Simulation summary

Compound & Case & Functional & Remark & Result \\
\hline
surface Al(CH$_{3}$)$_{2}$Cl splitting into Al(CH$_{3}$)Cl and CH$_{3}$, all adsorbed, on Al/Rh-terminated RhAl(110) precovered with 5.9 Cl per nm² & 1.01 nm² cell & rev-vdW-DF2 & this method missed its lab check on clean surfaces' barriers; the layer rearranges into a higher form than its reference, and a lower one may exist; an adsorbed state may be short-lived; the barrier may be too high, as the path starts above the reactants' lowest state & E$_{a}$ from the adsorbed reactant 0.38 eV \\
the reaction HfH(NH)Cl* → Hf(NH)Cl* + H* on Hf/N-terminated HfN(100) & - & rev-vdW-DF2 & this method missed its lab check & E$_{a}$ from the adsorbed reactant 0.92 eV \\
the reaction CH3CH2OH* → CH2CH2OH* + H* on Ru(0001) precovered with 9.8 CO per nm² & 1.02 nm² cell & r2SCAN+rVV10//rev-vdW-DF2 & the same calculation in rev-vdW-DF2 missed its lab check on clean surfaces' barriers & E$_{a}$ from the adsorbed reactant 1.02 eV; reverse barrier referenced to the products adsorbed separately 1.09 eV; coverage-induced shift of the transition-state energy from its clean-surface value, both relative to the gas phase 0.21 eV \\
SiH$_{4}$* → SiH$_{3}$* + H* on Rh(111) precovered with 11.9 F/nm² & 1.01 nm² cell & r2SCAN+rVV10//rev-vdW-DF2 & the same calculation in rev-vdW-DF2 missed its lab check on clean surfaces' barriers; it may split as it lands; the slab's lower magnetic state isn't used; the top lies below the separated reactants or products & E$_{a}$ from the adsorbed reactant 0.26 eV \\
CC(O)CCHO* → CC(O)CCO* + H* on Ir(100) & - & RPBE//rev-vdW-DF2 & - & E$_{a}$ from the adsorbed reactant 0.96 eV \\
the reaction Ru(C6H6)(chd)* → Ru(C6H6)* + chd* on Al-terminated RuAl(100) precovered with 4.3 C2H5 per nm² & 1.61 nm² cell, chd: 1,3-cyclohexadiene & r2SCAN+rVV10//rev-vdW-DF2 & the same calculation in rev-vdW-DF2 missed its lab check on clean surfaces' barriers; only an estimate, as no saddle converged & E$_{a}$ from the adsorbed reactant 5.55 eV; transition-state level on the energy profile, with the gas-phase reactant as zero 4.90 eV \\
reaction Al(Me-amd)(C2H5)2* → Al(C2H5)2* + Me-amd* on Al/Cu-terminated θ-CuAl2(101) & Me-amd: N,N'-dimethylacetamidinate & RPBE//rev-vdW-DF2 & the reactant is unbound in this method, so this means little & E$_{a}$ from the adsorbed reactant 0.20 eV \\
reaction NH$_{2}$* → NH* + H* on Al-terminated D023-ZrAl$_{3}$(110) & - & r2SCAN+rVV10//rev-vdW-DF2 & the same calculation in rev-vdW-DF2 missed its lab check & E$_{a}$ from the adsorbed reactant 1.49 eV \\
the reaction CH3CH2I* → C2H5* + I* on Mo(110) precovered with 2.3 (Cp) per nm² & 1.75 nm² cell & optB88-vdW//rev-vdW-DF2 & the same calculation in rev-vdW-DF2 missed its lab check on clean surfaces' barriers & E$_{a}$ from the adsorbed reactant 0.26 eV; reverse barrier referenced to the products adsorbed separately 2.33 eV \\
AlH$_{2}$F(a) → AlH$_{2}$(a) + F(a) on the Al-terminated (100) face of NiAl & - & r2SCAN+rVV10//rev-vdW-DF2 & the same calculation in rev-vdW-DF2 missed its lab check & E$_{a}$ from the adsorbed reactant 0.47 eV; transition-state level on the energy profile, with the gas-phase reactant as zero -2.47 eV \\
reaction chd* → cyclo[CH2CHCHCHCHCH]* + H* on Si/Ti-terminated Ti5Si3(0001) & chd: 1,3-cyclohexadiene & r2SCAN+rVV10//rev-vdW-DF2 & the same calculation in rev-vdW-DF2 missed its lab check; run without spin, with rev-vdW-DF2's change with spin added; the program warned about an electronic state & E$_{a}$ from the adsorbed reactant 0.79 eV; transition-state level on the energy profile, with the gas-phase reactant as zero -1.89 eV \\
CoCl$_{2}$* → CoCl* + Cl* step on Si-terminated CoSi$_{2}$(111) at a N(CH$_{3}$)$_{2}$ precoverage of 3.6 nm⁻² & 1.12 nm² cell & r2SCAN+rVV10//rev-vdW-DF2 & the same calculation in rev-vdW-DF2 missed its lab check on clean surfaces' barriers; the layer rearranges into a higher form than its reference, and a lower one may exist & E$_{a}$ from the adsorbed reactant 0.56 eV; reverse barrier referenced to the products adsorbed separately 1.22 eV; transition-state level on the energy profile, with the gas-phase reactant as zero -2.26 eV; coverage-induced shift of the transition-state energy from its clean-surface value, both relative to the gas phase 0.42 eV \\
the reaction CH3N(CH3)CH2C(CH3)O* → CH3CCH2N(CH3)CH3* + O* on Al-terminated Ni2Al3(10-11) & - & r2SCAN+rVV10//rev-vdW-DF2 & the same calculation in rev-vdW-DF2 missed its lab check; the barrier may be far too high, as the path may not begin at the reactant's lowest pose & E$_{a}$ from the adsorbed reactant 0.94 eV; transition-state level on the energy profile, with the gas-phase reactant as zero -2.40 eV \\
MoSi$_{2}$(110) surface step CH$_{4}$(a) → CH$_{3}$(a) + H(a) (tetragonal phase, Mo/Si-terminated) & - & r2SCAN+rVV10//rev-vdW-DF2 & the same calculation in rev-vdW-DF2 missed its lab check & E$_{a}$ from the adsorbed reactant 1.01 eV; transition-state level on the energy profile, with the gas-phase reactant as zero 0.73 eV \\
reaction Si2Cl6* → 2 SiCl3* on Si-terminated PtSi(011) (axes b < a < c) precovered with 3.8 CH3 per nm² & 1.58 nm² cell & r2SCAN+rVV10//rev-vdW-DF2 & the same calculation in rev-vdW-DF2 missed its lab check on clean surfaces' barriers; the path may rise further; only an estimate, as no saddle converged; further bonds break past the saddle & E$_{a}$ from the adsorbed reactant 0.49 eV; transition-state level on the energy profile, with the gas-phase reactant as zero -0.15 eV \\
H transfer from adsorbed CH$_{3}$NC to the Si/Ti-terminated C54-TiSi$_{2}$(131) surface (unit cell with a < b < c) to give CH$_{2}$NC* and H* & - & optB88-vdW//rev-vdW-DF2 & the same calculation in rev-vdW-DF2 missed its lab check & E$_{a}$ from the adsorbed reactant 0.90 eV \\
dissociation of SiIOCH$_{3}$* into SiOCH$_{3}$* and I* on the Si-terminated HfSi(210) surface (lattice parameters b < c < a) & - & optB88-vdW//rev-vdW-DF2 & the same calculation in rev-vdW-DF2 missed its lab check & E$_{a}$ from the adsorbed reactant 0.06 eV \\
the reaction MoOCl4* → MoCl4* + O* on Si-terminated Mo3Si(110) precovered with 8.9 Si per nm² & 1.35 nm² cell & rev-vdW-DF2 & this method missed its lab check on clean surfaces' barriers; an adsorbed state may be short-lived; it may split as it lands; the surface itself rearranges; only an estimate, as no saddle converged & E$_{a}$ from the adsorbed reactant 1.32 eV \\
adsorbed CCCHC(C)O splitting into adsorbed CHCC and CCO on the η2-CuAl(001) slab (Al/Cu-terminated, axes b < c < a) & - & r2SCAN+rVV10//rev-vdW-DF2 & the same calculation in rev-vdW-DF2 missed its lab check; the surface itself rearranges; a much lower path may exist & E$_{a}$ from the adsorbed reactant 1.46 eV \\
surface SiH$_{3}$CH$_{3}$ splitting into CH$_{3}$ and SiH$_{3}$, all adsorbed, on Ni/Si-terminated NiSi(111) precovered with 6.9 Cl per nm² & 1.16 nm² cell & rev-vdW-DF2 & this method missed its lab check on clean surfaces' barriers; the barrier may be too high, as the path starts above the reactants' lowest state; the saddle has no imaginary mode on a rigid slab; the layer rearranges into a higher form than its reference, and a lower one may exist & E$_{a}$ from the adsorbed reactant 2.00 eV; transition-state level on the energy profile, with the gas-phase reactant as zero 1.58 eV \\